crystal  space group  case  method  remark  result
Y2CoIr2Ni intermetallic  C2/m  -  MACE-MPA-0 (machine-learned potential)  -  lowest zone-center optical phonon frequency (negative if imaginary) 83.88 1/cm
Cd4SeSTe2  Aem2  -  DFT-r2SCAN  -  lowest zone-center optical phonon frequency (negative if imaginary) 30.91 1/cm
copper manganese indium sulfide CuMn2InS4  I-42m  -  MS-PBEl  -  largest local spin magnetic moment μ_spin 4.312 μB
GeSc2Se2Te2  R-3m  -  DFT (LDA)  -  heat of formation -0.56 eV atom⁻¹
HfZrPd6 intermetallic  P4/mmm  -  PET-OMat-S (machine-learned potential)  -  second-order elastic constant C44 93.47 GPa; Poisson's ratio (Hill) 0.306; polycrystalline longitudinal elastic wave velocity v_l 4.820 km s⁻¹; polycrystalline transverse sound velocity 2.548 km s⁻¹; θ_D from elastic constants 335.2 K
Hf2MnPt9 intermetallic  I4/mmm  -  PBEsol+DMFT  not the ground state  long-time d-shell moment in the paramagnet (maximum over sites) 4.054 μB; largest instantaneous d-shell magnetic moment 4.134 μB
Mg6OsS6O2  I4/mmm  -  PET-OMat-S (machine-learned potential)  -  lowest zone-center optical phonon frequency (negative if imaginary) -202.7 1/cm
C3NH5Br  -  2D sheet  DFT-HSE06  -  b 8.957 Å; z_max − z_min of the atomic positions 4.347 Å